Q: What does r2SCAN give for an O atom (bonded to 1 In and 2 Zn; 3.67 Å from the defect) at interstitial H (charge +1; as a hydroxyl; nearest metals Zn at 2.4 Å, Zn at 2.5 Å, In at 2.7 Å, Ga at 3.5 Å and In at 3.6 Å) in low-density amorphous structure of InGaZnO4 at 5.24 grams per cubic centimetre (remark: such values missed their lab check; a learned potential made the glass)?
A: The nuclear quadrupole coupling constant C_Q of ¹⁷O is 4.39 MHz and the electric field gradient asymmetry parameter is 0.08.

Q: What does transition-state theory on PBE0-D3(BJ) give for the gas-phase reaction Mg(OEt)2 → MgH(OEt) + MeCHO (remark: not checked against measurements; the saddle lies below the separated products)?
A: The log10 k_uni (s⁻¹) in the high-pressure limit at 200 °C is -1.2, the log10 k_uni (s⁻¹) in the high-pressure limit at 300 °C is 1.4 and the log10 k_uni (s⁻¹) in the high-pressure limit at 400 °C is 3.3.

Task: estimate the r²SCAN-D4/SMD//B3LYP-D4 result for the conversion of SiF2(SiH3)2 and HOCl to HCl and SiF2(SiH3)(OSiH3) in an aqueous medium (1 mol dm⁻³ in pure water, undissociated forms, no explicit solvent) (remark: checked against only a few measurements).
Answer: Gibbs free energy change for the reaction at 25 °C -457.3 kJ/mol

Q: What does rev-vdW-DF2 give for the Ir(211) surface with adsorbed Ir(cyclo[CCHCHCHCH])(CH2CHCHCH2)?
A: The nearest-neighbour distance from adsorbate Ir to surface Ir is 2.58 angstrom, the minimum adsorbate–surface C–Ir distance is 2.13 angstrom, the largest Ir-C bond length inside the adsorbate is 2.15 angstrom and the maximum C–C bond distance in the adsorbate is 1.51 angstrom.

Q: What does r²SCAN ΔSCF on r²SCAN+rVV10 geometries give for a C atom (in CH4Cl2HfN; bonded to 3 H and N) of the adsorbed product of the step O-HfCl3* + MeNH2 → O-HfCl2(NHMe)* + HCl (earlier: HfCl4 binds at O-H and loses Cl as HCl) on α-cristobalite SiO2(101) with 4.9 single silanols per nm² (coverage 0.61 per nm²) (remark: its lab check passed, but had no case like this; the product may have lower forms)?
A: The C 1s XPS binding energy referred to the vacuum level of the surface before adsorption and calibrated to a single measured peak is 291.10 eV.

Task: estimate the ωB97X-D3(BJ) result for gaseous RuH(cyclo[CHCHCHCHN]).
Answer: electric dipole magnitude 0.39 D

Q: What does PBEsol give for O atoms dispersed at random in the lattice interstices of rhodium (Fm-3m) (N_defects/N_sites = 12.0/100)?
A: The typical spacing from one oxygen atom to the closest other oxygen atom is 2.98 angstrom, the typical nearest-neighbor distance from O to Rh is 1.93 angstrom and the typical spacing from one rhodium atom to the closest other rhodium atom is 2.56 angstrom.

Q: What does RPBE at r²SCAN's lattice give for a complex of oxygen-site carbon and hafnium-site tin in m-hafnium oxide (charge +4, at a 3-fold site of O, C1 symmetry, local vibrational mode: the 2nd highest of 3) (remark: its lab check passed, but had no case like this)?
A: The mode frequency (harmonic) is 1328 1/cm.